Relaxed structures from a DFT study of interstitial O near the interface of amorphous HfO2 on monolayer WS2

They can include metastable forms and reference structures, such as a clean host or a free molecule. Learned potentials proposed many of the starting structures, and made any amorphous part.

A periodic cell (H8Hf46O97S32W16, charge -2), relaxed in HSE06+D3(BJ):
199
Lattice="12.6808 0 0 0 10.9819 0 0 0 19.6542" pbc="T T T"
S 8.014 1.434 1.427
S 11.247 1.439 1.414
S 0.155 4.175 1.449
S 9.633 4.166 1.437
S 11.23 6.9 1.429
S 0.16 9.659 1.429
S 9.641 9.657 1.431
S 1.737 1.436 1.464
S 4.868 1.447 1.504
S 3.311 4.188 1.527
S 6.434 4.188 1.495
S 1.737 6.917 1.486
S 8.013 6.914 1.476
S 3.318 9.673 1.498
S 6.447 9.67 1.505
S 4.861 6.949 1.56
W 9.645 0.521 2.935
W 0.13 0.509 2.982
W 3.292 0.521 3.046
W 6.467 0.523 3.033
W 1.71 3.256 3.035
W 8.05 3.262 2.993
W 11.227 3.261 2.981
W 0.131 6.001 3.003
W 9.631 5.999 2.983
W 11.241 8.745 2.964
W 1.715 8.752 3.022
W 8.053 8.752 3.013
W 4.884 3.262 3.072
W 3.29 6.011 3.08
W 6.46 6.007 3.061
W 4.881 8.768 3.082
S 8.107 1.425 4.501
S 11.201 1.423 4.512
S 9.644 4.171 4.54
S 11.205 6.919 4.514
S 0.117 9.666 4.536
S 9.666 9.677 4.501
S 1.674 1.416 4.564
S 4.885 1.421 4.608
S 0.105 4.175 4.557
S 3.282 4.166 4.62
S 6.497 4.165 4.598
S 1.681 6.929 4.593
S 4.885 6.925 4.633
S 8.076 6.924 4.572
S 3.272 9.675 4.605
S 6.498 9.683 4.602
H 9.24 10.248 6.721
O 6.994 1.927 6.832
H 7.685 1.264 6.938
H 11.257 7.43 6.924
O 2.385 2.03 7.258
O 12.051 2.565 7.279
O 12.109 7.554 7.347
O 11.682 10.645 7.257
H 6.16 5.484 7.405
O 9.033 10.917 7.379
O 6.589 6.342 7.533
O 1.483 4.804 7.613
O 3.483 6.704 7.645
Hf 10.598 1.359 7.743
O 5.101 3.995 7.772
O 4.157 9.814 7.86
O 1.746 9.785 7.998
O 9.306 2.784 8.24
Hf 0.954 2.894 8.339
Hf 3.429 4.832 8.326
O 10.944 5.124 8.346
Hf 2.923 0.525 8.388
Hf 12.455 9.348 8.403
O 4.902 1.087 8.482
Hf 6.309 2.626 8.548
O 7.425 9.003 8.502
Hf 0.017 5.874 8.614
Hf 3.099 8.27 8.688
Hf 5.821 10.229 8.911
Hf 7.079 7.076 9.246
O 1.173 7.554 9.155
O 7.357 0.618 9.346
O 0.909 1.167 9.338
O 8.938 6.403 9.429
O 10.545 8.777 9.393
Hf 8.972 10.064 9.448
O 7.361 4.292 9.533
Hf 9.511 4.317 9.483
O 10.464 0.588 9.588
O 2.856 3.254 9.614
O 5.159 8.099 9.608
O 0.455 4.282 9.904
O 3.524 5.604 10.22
O 2.971 0.171 10.405
O 0.258 9.756 10.383
O 12.09 6.556 10.515
O 5.825 2.517 10.602
O 11.011 3.157 10.617
O 2.94 8.322 10.827
O 5.6 10.549 10.845
Hf 10.068 7.291 10.922
O 8.311 8.521 10.87
O 6.357 6.186 11.044
Hf 1.006 0.538 11.224
O 8.419 2.627 11.182
Hf 0.724 8.014 11.214
Hf 4.51 6.979 11.325
Hf 6.952 1.058 11.434
Hf 10.16 1.564 11.378
O 10.143 5.318 11.389
O 8.752 10.897 11.372
Hf 2.831 3.991 11.486
Hf 6.749 4.117 11.519
Hf 12.058 4.661 11.639
Hf 3.866 10.166 11.911
O 1.381 5.362 12.034
O 1.661 2.307 12.136
O 11.47 8.265 12.152
O 11.913 0.781 12.296
O 4.768 4.26 12.311
O 5.1 8.584 12.539
O 1.873 10.209 12.524
Hf 8.138 9.289 12.779
O 9.13 7.381 13.016
O 6.701 2.407 13.124
O 8.051 4.673 13.073
O 1.375 7.858 13.071
O 4.349 0.575 13.157
O 3.635 6.537 13.168
O 6.976 10.843 13.197
O 9.688 1.664 13.379
O 12.171 3.591 13.414
O 9.814 9.815 13.586
O 2.677 3.999 13.733
O 12.069 6.163 13.716
Hf 1.667 6.053 14.012
Hf 10.913 7.932 14.064
Hf 11.053 0.339 14.19
Hf 1.188 2.593 14.168
O 5.903 5.957 14.233
Hf 8.404 3.004 14.291
Hf 4.537 4.45 14.444
Hf 7.934 6.272 14.419
Hf 4.896 7.73 14.37
O 7.064 8.308 14.435
Hf 1.472 9.427 14.423
Hf 5.777 0.883 14.465
O 12.12 9.552 14.594
O 1.564 0.519 14.711
O 3.432 9.085 14.879
O 4.671 2.498 15.17
Hf 11.444 4.775 15.204
O 9.881 6.184 15.17
O 12.318 1.754 15.392
O 0.824 4.546 15.358
O 1.247 7.513 15.42
O 10.059 3.276 15.496
O 7.698 4.521 15.541
O 3.337 5.82 15.492
O 7.414 1.778 15.58
O 5.597 10.294 15.723
O 10.067 0.528 15.876
O 9.799 8.713 15.938
O 2.14 2.574 16.142
O 5.126 7.798 16.4
O 11.868 6.511 16.494
O 7.724 6.922 16.516
O 5.174 4.49 16.63
Hf 6.96 8.889 16.609
O 1.53 9.657 16.689
Hf 1.166 0.71 16.751
Hf 3.784 9.497 16.882
Hf 11.102 2.079 17.071
Hf 4.119 2.452 17.118
Hf 10.055 7.112 17.141
O 11.715 4.062 17.195
O 7.957 10.507 17.239
O 3.228 0.521 17.335
Hf 1.106 3.967 17.324
Hf 7.09 5.055 17.349
Hf 0.713 7.708 17.279
Hf 10.143 10.174 17.416
O 11.956 0.12 17.458
Hf 7.636 1.546 17.536
Hf 3.688 5.97 17.457
O 2.954 7.895 17.837
O 5.69 1.584 17.95
O 1.522 5.906 17.882
O 11.495 8.46 17.969
O 0.441 2.2 18.053
O 3.13 3.986 18.069
O 9.634 1.268 18.241
O 7.73 3.429 18.168
O 5.532 9.412 18.191
O 9.058 5.651 18.255
O 8.849 8.49 18.312
O 5.551 6.067 18.531
H 5.735 10.273 18.573
H 9.435 4.863 18.652
H 5.697 6.87 19.036
H 8.709 8.281 19.236

A periodic cell (H8Hf46O97S32W16, charge +1, net moment 1 μB), relaxed in HSE06+D3(BJ):
199
Lattice="12.6808 0 0 0 10.9819 0 0 0 19.6542" pbc="T T T"
S 4.271 1.455 1.547
S 5.865 4.199 1.545
S 1.122 6.93 1.546
S 12.215 9.696 1.541
S 1.113 1.445 1.564
S 7.462 1.455 1.602
S 10.639 1.461 1.595
S 2.696 4.181 1.571
S 9.066 4.194 1.569
S 12.217 4.181 1.572
S 4.283 6.944 1.556
S 7.465 6.943 1.552
S 10.633 6.933 1.552
S 2.71 9.694 1.55
S 5.872 9.68 1.56
S 9.042 9.706 1.568
W 2.698 0.54 3.111
W 5.833 0.52 3.102
W 9.064 0.522 3.134
W 12.223 0.526 3.119
W 1.119 3.266 3.127
W 4.292 3.277 3.105
W 7.454 3.325 3.104
W 10.636 3.291 3.137
W 2.708 6.022 3.102
W 5.871 6.029 3.095
W 9.046 6.027 3.103
W 12.22 6.024 3.102
W 1.122 8.763 3.086
W 4.29 8.769 3.103
W 7.456 8.774 3.101
W 10.634 8.771 3.09
S 7.421 1.47 4.576
S 1.131 6.938 4.64
S 4.295 6.94 4.645
S 7.455 6.947 4.644
S 10.628 6.943 4.638
S 2.7 9.677 4.643
S 9.045 9.654 4.648
S 12.225 9.659 4.625
S 1.119 1.433 4.665
S 10.636 1.446 4.679
S 4.28 1.452 4.661
S 2.718 4.192 4.654
S 5.867 4.213 4.652
S 9.039 4.214 4.673
S 12.227 4.211 4.667
S 5.873 9.679 4.661
O 7.379 1.493 6.068
H 8.455 0.151 7.023
H 11.237 7.396 7.094
O 2.52 1.968 7.191
H 9.251 3.35 7.201
O 12.157 2.571 7.288
O 11.978 10.624 7.27
O 9.298 10.786 7.332
O 12.158 7.476 7.354
H 6.358 5.394 7.478
Hf 10.854 1.181 7.643
O 1.659 4.746 7.61
O 6.774 6.267 7.558
O 3.683 6.609 7.627
O 5.356 3.862 7.777
O 4.34 9.759 7.812
O 9.187 2.78 7.979
O 1.944 9.729 7.96
Hf 3.118 0.474 8.323
O 5.168 1.055 8.294
Hf 1.12 2.836 8.332
Hf 3.649 4.729 8.3
O 11.053 4.991 8.337
Hf 0.008 9.238 8.423
O 7.599 8.976 8.471
Hf 6.6 2.54 8.616
Hf 0.15 5.789 8.576
Hf 3.289 8.197 8.644
Hf 5.998 10.181 8.863
O 1.332 7.486 9.062
O 7.543 0.639 9.202
O 1.091 1.098 9.301
Hf 7.256 7.051 9.256
O 9.134 6.378 9.448
O 10.743 8.782 9.394
Hf 9.161 10.021 9.395
O 10.596 0.624 9.511
O 7.545 4.289 9.53
O 3.017 3.184 9.572
Hf 9.665 4.355 9.604
O 5.341 8.069 9.578
O 0.614 4.226 9.883
O 3.751 5.521 10.178
O 3.199 0.129 10.326
O 0.487 9.67 10.367
O 6.004 2.496 10.506
O 12.246 6.508 10.457
O 11.163 3.143 10.588
O 3.106 8.245 10.767
O 8.496 8.5 10.842
O 5.836 10.543 10.79
Hf 10.261 7.298 10.944
O 6.539 6.169 11.044
O 8.611 2.603 11.056
Hf 1.212 0.49 11.198
Hf 0.927 7.906 11.19
Hf 4.672 6.94 11.305
O 8.916 10.887 11.301
Hf 7.156 1.038 11.426
Hf 10.36 1.528 11.354
O 10.317 5.296 11.387
Hf 3.009 3.951 11.461
Hf 6.905 4.114 11.537
Hf 12.252 4.628 11.636
Hf 4.085 10.159 11.869
O 1.572 5.371 11.972
O 1.853 2.268 12.097
O 11.684 8.222 12.129
O 12.103 0.737 12.236
O 4.951 4.216 12.286
O 5.278 8.563 12.492
O 2.121 10.206 12.496
Hf 8.323 9.268 12.758
O 6.913 2.398 13.044
O 8.23 4.656 13.048
O 9.331 7.367 12.994
O 1.579 7.844 13.039
O 4.591 0.602 13.057
O 3.83 6.504 13.152
O 7.188 10.841 13.174
O 9.865 1.657 13.329
O 12.371 3.553 13.376
O 10.009 9.799 13.538
O 2.856 3.986 13.685
O 12.261 6.127 13.671
Hf 1.852 6.034 13.993
Hf 1.391 2.564 14.147
Hf 11.117 7.916 14.058
Hf 11.242 0.327 14.163
O 6.092 5.935 14.218
Hf 8.604 3.002 14.288
Hf 5.088 7.719 14.338
Hf 5.964 0.879 14.435
Hf 4.71 4.448 14.445
Hf 8.125 6.265 14.413
O 7.252 8.293 14.399
Hf 1.672 9.415 14.39
O 12.318 9.553 14.549
O 1.773 0.508 14.682
O 3.63 9.073 14.842
O 10.073 6.17 15.148
O 4.872 2.491 15.154
Hf 11.638 4.759 15.184
O 1.013 4.522 15.327
O 12.514 1.732 15.365
O 1.435 7.5 15.382
O 7.596 1.769 15.538
O 10.254 3.256 15.466
O 7.897 4.522 15.537
O 3.504 5.787 15.487
O 5.782 10.287 15.671
O 10.255 0.516 15.844
O 10.036 8.693 15.913
O 2.345 2.561 16.118
O 5.308 7.785 16.371
O 12.068 6.49 16.454
O 7.922 6.941 16.514
O 5.364 4.494 16.628
Hf 7.126 8.897 16.568
Hf 1.363 0.693 16.725
O 1.726 9.641 16.65
Hf 3.958 9.476 16.852
Hf 11.3 2.061 17.048
Hf 4.314 2.425 17.112
Hf 10.268 7.094 17.132
O 11.909 4.044 17.171
O 8.155 10.48 17.216
O 3.417 0.504 17.319
Hf 1.306 3.95 17.296
Hf 7.271 5.062 17.346
Hf 0.918 7.685 17.254
O 12.149 0.107 17.441
Hf 10.35 10.153 17.381
Hf 7.829 1.534 17.499
Hf 3.878 5.948 17.457
O 3.139 7.881 17.822
O 5.887 1.538 17.942
O 1.72 5.88 17.88
O 0.639 2.187 18.031
O 11.737 8.424 17.957
O 3.331 3.955 18.074
O 9.815 1.266 18.218
O 7.878 3.418 18.16
O 5.718 9.432 18.151
O 9.252 5.638 18.255
O 9.152 8.498 18.349
H 5.905 10.323 18.475
H 9.628 4.817 18.579
O 5.729 6.094 18.562
H 5.893 6.957 18.95
H 9.112 8.302 19.284

A periodic cell (H16Hf92O193S64W32), relaxed in HSE06+D3(BJ):
397
Lattice="12.6809 10.9819 0 -12.6808 10.9819 0 0 0 19.6542" pbc="T T T"
S 1.175 1.439 1.541
S -3.565 4.175 1.548
S -0.403 4.176 1.542
S -5.161 6.933 1.534
S -1.99 6.923 1.529
S 1.179 6.928 1.524
S 4.332 6.94 1.539
S 7.517 6.924 1.52
S -9.905 9.686 1.528
S -0.406 9.691 1.527
S 2.765 9.689 1.528
S 5.925 9.686 1.541
S 9.104 9.696 1.534
S -8.355 12.429 1.534
S 4.338 12.422 1.537
S 7.515 12.424 1.529
S -0.401 15.148 1.55
S -6.763 15.164 1.529
S -3.554 15.155 1.549
S 5.931 15.159 1.533
S -1.984 17.895 1.513
S 1.186 17.902 1.52
S 4.338 17.916 1.545
S -0.392 20.668 1.503
S 2.752 4.177 1.553
S -6.75 9.668 1.55
S -3.58 9.695 1.561
S -5.164 12.42 1.582
S -1.983 12.428 1.585
S 1.173 12.418 1.552
S 10.698 12.432 1.56
S 2.755 15.152 1.554
W -1.973 19.735 3.047
W -0.399 0.512 3.088
W -1.984 3.277 3.109
W 1.173 3.262 3.106
W -6.749 6.012 3.08
W -3.58 6.013 3.082
W -0.4 6.013 3.082
W 2.761 6.016 3.086
W 5.925 6.017 3.074
W -8.332 8.758 3.093
W -5.167 8.757 3.093
W -1.987 8.755 3.076
W 1.181 8.758 3.07
W 4.345 8.767 3.085
W 7.508 8.755 3.066
W -9.927 11.512 3.095
W -6.792 11.492 3.094
W -3.565 11.495 3.128
W -0.398 11.499 3.111
W 2.76 11.508 3.098
W 5.929 11.509 3.086
W 9.096 11.513 3.085
W 1.18 14.242 3.113
W 4.351 14.247 3.092
W -8.338 14.251 3.093
W -5.171 14.291 3.09
W -1.983 14.261 3.123
W 7.517 14.251 3.082
W -3.576 16.997 3.074
W -0.397 16.995 3.076
W 2.764 16.991 3.087
W 1.185 19.737 3.06
S 1.164 1.424 4.646
S -3.585 4.19 4.644
S 2.768 4.19 4.646
S -5.165 6.925 4.634
S -1.996 6.924 4.62
S 1.186 6.933 4.631
S 4.351 6.936 4.63
S 7.516 6.937 4.619
S -3.574 9.636 4.639
S -0.394 9.646 4.621
S 9.11 9.646 4.581
S -9.928 9.667 4.633
S 2.759 9.669 4.636
S 5.938 9.673 4.637
S -5.213 12.442 4.565
S 4.352 12.419 4.645
S 7.509 12.424 4.639
S 10.681 12.408 4.642
S -6.76 15.188 4.638
S 2.779 15.168 4.65
S 5.937 15.171 4.632
S -1.993 17.918 4.607
S 1.188 17.916 4.626
S 4.352 17.906 4.635
S -0.395 20.629 4.601
S -0.4 4.202 4.651
S -6.753 9.665 4.656
S -8.352 12.425 4.654
S -1.988 12.421 4.674
S 1.18 12.408 4.657
S -3.582 15.189 4.653
S -0.392 15.191 4.655
O -5.271 12.473 6.062
H 9.007 10.114 6.704
H -1.431 7.444 6.996
H -4.257 11.114 6.977
H -1.416 18.405 6.991
H -3.671 3.402 7.164
O -10.216 13.011 7.23
O 2.507 12.998 7.232
H -3.532 14.357 7.193
O -0.636 2.572 7.343
O -0.733 10.666 7.296
O 11.884 10.662 7.282
O -3.426 10.794 7.343
O -0.569 13.59 7.334
O -0.549 7.511 7.372
O 9.145 10.781 7.378
O -0.538 18.499 7.37
H -6.389 16.411 7.453
H 6.316 16.404 7.488
O 1.586 4.764 7.628
O -5.957 6.295 7.595
O 6.723 6.291 7.558
Hf -1.878 12.194 7.613
Hf 10.711 12.178 7.572
O 1.628 15.758 7.638
O 3.631 6.616 7.653
O 3.647 17.617 7.666
O -8.389 9.799 7.831
O 4.313 9.786 7.838
O -7.373 14.868 7.796
O 5.341 14.866 7.818
O 8.944 13.789 7.923
O -10.788 9.779 7.974
O 1.915 9.763 7.984
O -3.571 13.809 7.989
Hf 1.029 2.857 8.346
Hf 3.583 4.731 8.302
Hf -9.606 11.506 8.334
Hf 3.099 11.488 8.333
O -7.548 12.075 8.299
O 5.173 12.067 8.278
Hf 3.62 15.732 8.313
O -1.683 5 8.354
Hf -0.022 9.273 8.43
Hf 1.086 13.848 8.352
O -1.661 16.012 8.353
Hf -0.041 20.27 8.421
O -5.127 9.003 8.491
O 7.563 8.977 8.5
Hf 0.093 5.821 8.58
Hf -6.109 13.558 8.611
Hf 0.118 16.807 8.585
Hf -9.438 8.236 8.652
Hf 3.254 8.218 8.651
Hf 6.589 13.569 8.688
Hf -6.725 10.215 8.865
Hf 5.977 10.21 8.869
O 1.292 7.509 9.078
O 1.289 18.51 9.079
O -5.179 11.649 9.213
O 1.045 1.124 9.318
Hf 7.205 7.044 9.263
Hf -5.471 7.081 9.283
O 7.497 11.654 9.279
O 1.069 12.108 9.319
O -1.973 8.825 9.415
Hf 9.1 10.05 9.432
Hf -3.561 10.058 9.391
O -1.98 19.815 9.423
O -3.583 6.42 9.457
O -2.143 11.659 9.495
O 10.46 11.695 9.467
O -5.182 15.334 9.542
O -3.58 17.402 9.454
O 2.957 3.207 9.599
Hf -3.07 4.399 9.628
O -7.384 8.104 9.595
O 5.301 8.077 9.587
O 2.986 14.2 9.601
O 7.492 15.341 9.592
Hf -3.054 15.376 9.606
O 0.556 4.255 9.899
O 0.578 15.243 9.901
O 3.71 5.538 10.187
O 3.723 16.527 10.199
O 3.178 11.148 10.34
O -9.523 11.153 10.338
O 0.456 9.698 10.38
O 0.437 20.692 10.373
O -0.483 6.54 10.465
O -6.707 13.512 10.503
O -0.472 17.527 10.47
O -1.576 3.186 10.607
O 5.953 13.515 10.555
O -1.558 14.167 10.598
O 3.065 8.275 10.773
O -6.892 10.58 10.794
O 5.799 10.553 10.803
O 3.061 19.268 10.775
O -4.227 8.534 10.856
O 8.455 8.531 10.873
Hf -2.461 7.344 10.952
O -4.11 13.62 11.047
Hf -2.46 18.318 10.956
O -6.184 6.219 11.09
O 6.495 6.196 11.071
O 8.554 13.616 11.064
Hf 0.888 7.931 11.197
Hf -11.509 11.506 11.208
Hf 1.184 11.502 11.208
Hf 0.881 18.933 11.197
Hf -8.055 6.981 11.316
Hf 4.628 6.966 11.31
O -3.801 10.92 11.305
O 8.878 10.918 11.34
Hf -2.358 12.544 11.344
O -2.415 5.337 11.395
Hf -5.561 12.05 11.421
Hf 10.305 12.544 11.352
O -2.405 16.316 11.395
Hf 2.965 3.984 11.472
Hf 7.103 12.041 11.459
Hf 2.974 14.966 11.481
Hf -5.818 15.124 11.544
Hf -0.477 4.665 11.648
Hf 6.86 15.136 11.583
Hf -0.469 15.649 11.645
Hf -8.639 10.194 11.875
Hf 4.051 10.186 11.883
O 1.523 5.408 11.981
O 1.533 16.381 11.989
O 1.806 2.298 12.114
O -1.033 8.252 12.14
O 1.82 13.278 12.116
O -1.037 19.238 12.145
O -0.632 0.765 12.224
O -0.616 11.752 12.229
O -7.773 15.21 12.297
O 4.909 15.224 12.319
O -7.45 8.603 12.506
O 5.232 8.585 12.507
O -10.606 10.229 12.501
O 2.091 10.239 12.51
Hf -4.399 9.299 12.768
Hf 8.283 9.294 12.784
O -3.389 7.4 13.007
O 1.542 7.876 13.047
O -5.806 13.405 13.043
O -4.485 15.66 13.048
O -3.387 18.375 13.01
O 1.534 18.854 13.048
O -4.477 4.685 13.068
O -8.142 11.613 13.071
O 4.577 11.615 13.06
O 6.878 13.413 13.076
O 3.784 6.524 13.152
O -5.539 10.87 13.172
O 7.152 10.868 13.209
O 3.787 17.523 13.162
O -2.855 12.669 13.321
O 9.826 12.679 13.333
O -0.353 3.587 13.387
O -0.349 14.565 13.383
O -2.711 9.832 13.538
O 9.973 9.826 13.549
O 2.808 4.021 13.698
O -0.464 6.159 13.683
O 2.814 15.002 13.707
O -0.464 17.137 13.678
Hf 1.809 6.067 14.002
Hf 1.811 17.048 14.005
Hf -1.606 7.949 14.069
Hf -1.606 18.925 14.074
Hf 1.346 2.597 14.158
O -6.63 5.966 14.228
O 6.05 5.956 14.212
Hf -1.477 11.344 14.158
Hf 11.201 11.341 14.161
Hf 1.351 13.578 14.158
Hf -7.634 7.752 14.349
Hf -4.119 14.006 14.288
Hf 8.563 14.011 14.311
Hf -4.596 6.298 14.428
Hf 5.043 7.736 14.352
O -5.471 8.323 14.407
O 7.205 8.313 14.411
Hf 1.632 9.446 14.402
Hf -6.759 11.883 14.441
Hf -4.599 17.268 14.416
Hf 1.627 20.425 14.398
Hf 4.666 4.474 14.451
O -0.402 9.59 14.546
Hf 5.926 11.886 14.469
Hf 4.668 15.461 14.471
O -0.407 20.566 14.559
O -10.957 11.517 14.684
O 1.735 11.521 14.691
O -9.101 9.098 14.855
O 3.588 9.097 14.853
Hf -1.084 4.79 15.2
O -2.647 6.196 15.159
O -7.856 13.495 15.152
O 4.821 13.496 15.167
Hf -1.087 15.767 15.188
O -2.653 17.168 15.154
O 0.972 4.556 15.34
O 0.968 15.538 15.338
O -0.214 1.762 15.366
O 1.381 7.532 15.39
O -0.211 12.743 15.363
O 1.382 18.513 15.393
O -2.466 3.285 15.48
O -4.83 4.552 15.546
O 3.471 5.836 15.486
O -5.127 12.773 15.539
O -2.468 14.261 15.464
O -4.833 15.519 15.531
O 3.46 16.81 15.498
O 7.552 12.785 15.566
O -6.944 10.306 15.666
O 5.735 10.311 15.692
O -2.465 11.524 15.835
O 10.212 11.523 15.836
O -2.679 8.716 15.907
O 9.974 8.712 15.906
O 2.296 2.587 16.12
O 2.294 13.574 16.128
O -7.42 7.813 16.381
O 5.271 7.809 16.379
O -0.655 6.513 16.474
O 7.877 6.945 16.503
O -4.802 6.967 16.514
O -0.666 17.509 16.454
Hf -5.603 8.919 16.588
Hf 7.094 8.907 16.597
O -7.363 15.499 16.614
O 5.318 15.505 16.627
O -11.008 9.669 16.659
O 1.683 9.671 16.657
Hf -11.369 11.702 16.73
Hf 1.319 11.705 16.733
Hf -8.77 9.504 16.863
Hf 3.924 9.507 16.863
Hf -1.426 13.071 17.049
Hf -1.426 2.087 17.055
Hf -2.456 7.125 17.143
Hf -8.413 13.433 17.11
Hf 4.263 13.44 17.125
Hf -2.473 18.098 17.136
O -0.813 4.069 17.179
O -4.569 10.51 17.194
O 8.105 10.522 17.196
O -0.822 15.058 17.171
Hf 1.263 3.976 17.308
Hf 0.875 7.717 17.267
O -9.312 11.513 17.315
O 3.371 11.516 17.323
Hf 1.256 14.964 17.307
Hf -5.452 16.057 17.346
Hf 0.859 18.701 17.264
Hf -5.45 5.089 17.359
Hf -2.376 10.184 17.377
Hf 10.29 10.184 17.374
O -0.575 11.117 17.433
O 12.098 11.113 17.434
Hf 3.837 5.979 17.462
Hf -4.898 12.536 17.504
Hf 7.774 12.545 17.531
Hf 3.829 16.966 17.47
O 3.095 7.909 17.818
O 3.086 18.894 17.825
O 1.681 5.909 17.874
O -6.842 12.544 17.929
O 5.83 12.558 17.949
O 1.664 16.899 17.875
O 0.591 2.208 18.029
O -0.995 8.461 17.953
O 0.583 13.198 18.028
O -1.026 19.439 17.954
O 3.288 3.985 18.063
O -7.014 9.472 18.15
O 3.278 14.978 18.07
O -3.478 5.668 18.25
O 5.679 9.442 18.16
O -2.909 12.265 18.206
O 9.769 12.266 18.211
O -4.838 14.416 18.151
O 7.841 14.43 18.164
O -3.485 16.641 18.249
O -3.596 8.531 18.327
O 9.031 8.518 18.298
O 5.692 6.086 18.547
H 5.867 10.312 18.53
H -6.834 10.356 18.495
H -3.109 4.875 18.644
O -6.993 6.099 18.552
H -3.113 15.848 18.64
H -6.829 6.881 19.081
H 5.859 6.876 19.065
H 8.928 8.386 19.241
H -3.663 8.383 19.27
